1. BiSb3Se3Te3 (P1), neutral Sb vacancy (next to 4 Se and 2 Te), 30-atom cell, from the pure elements: DFT (r2SCAN) (remark: doubtful: it includes the strain energy of another functional's geometry) E_form 1.07 eV
2. B1 barium sulphide, neutral sulfur vacancy defect (VS), sulfur-rich, 32 atoms/cell: DFT-PBEsol E_form 4.36 eV
3. HfTa3C4 (R-3m), neutral C interstitial, under +3% of biaxial strain in the (111) plane, 32-atom cell, from the pure elements: MACE-MPA-0 (machine-learned potential) E_form 3.84 eV
4. alpha-thorium disilicide, neutral thorium vacancy defect (VTh), thorium-rich, 30 atoms/cell: DFT-PBEsol E_form 3.98 eV
5. trigonal Ti₂Sn₂S₇Se (P3m1, no. 156), neutral tin on the titanium site (SnTi) (next to 6 S), 36-atom supercell, referenced to the pure elements: DFT (LDA) (remark: doubtful: it includes the strain energy of another functional's geometry) E_form 3.23 eV
6. triclinic InGa₂Sb₃ (P1, no. 1), neutral antimony vacancy defect (VSb) (site 3 of 6), 24-atom supercell, referenced to the pure elements: PET-OMat-S (machine-learned potential) E_form 1.73 eV
7. Zr3TiO8 (I-42m), neutral Zr vacancy (8-fold site), 24-atom cell, from the pure elements: SevenNet-l3i5 (machine-learned potential) E_form 15.49 eV
8. rhombohedral dichromium triselenide (R3̄, no. 148), neutral oxygen in an interstitial position (Oᵢ), selenium-rich, 30 atoms/cell: DFT (r2SCAN) (remark: doubtful: it includes the strain energy of another functional's geometry) E_form 0.07 eV
9. IrPt3Al6 (P3m1), neutral Pt vacancy (site 1 of 3), 30-atom cell, from the pure elements: DFT-PBE (remark: doubtful: it includes the strain energy of another functional's geometry) E_form 2.86 eV
10. tetragonal BaSrNb₂O₆ (P4/mmm, no. 123), neutral oxygen vacancy defect (VO) (site 2 of 3), 30-atom supercell, referenced to the pure elements: DFT-PBE (remark: doubtful: it includes the strain energy of another functional's geometry) E_form 5.84 eV
11. cubic tricesium hexafluoroaluminate, neutral aluminum vacancy defect (VAl), 40-atom supercell, referenced to the pure elements: DFT-PBEsol E_form 16.43 eV
12. BaCu3Ga4 (P4/mmm), neutral Cu vacancy (5-fold site), 32-atom cell, from the pure elements: PET-OMAD-S (machine-learned potential) E_form 0.21 eV